{"compound": "zirconium disilicide", "space_group": "Cmcm, no. 63", "system": "Mn substitutional on Zr (Mn_Zr)", "method": "optB86b-vdW on r2SCAN geometries", "remark": "not checked against measurements", "Mn impurity formation energy, referenced to bulk Mn and bulk Zr [eV]": 2.90}
{"compound": "amorphous indium-zinc oxide (1:5 In:Zn)", "system": "O atom (neighbours Zn at 1.97 Å (which has 4 O), Zn at 2.03 Å (5 O), In at 2.21 Å (6 O), In at 2.22 Å (6 O); 3.74 Å from the defect) at an O vacancy (charge +2; the missing O was bonded to 3 In; nearest metals In at 2.1 Å, In at 2.3 Å, In at 2.9 Å, Zn at 2.9 Å and Zn at 3.1 Å)", "method": "r2SCAN with a full core hole", "remark": "such values missed their lab check; a learned potential made the glass; includes a lasting rearrangement of the glass", "O K-edge absorption onset shift relative to the same atom without the defect [eV]": -0.10, "change in oxygen K-edge X-ray absorption centroid energy from that of the same atom without the defect [eV]": 0.16}